{"formula": "LiTi4Si4", "sg": "Immm, orthorhombic", "xc": "r²SCAN", "energy of formation [eV per atom]": -0.54}
{"formula": "LiBe2AlS4", "sg": "I-42m, tetragonal", "xc": "r²SCAN, of the electrons alone", "refractive index": 2.132, "birefringence": 0.014}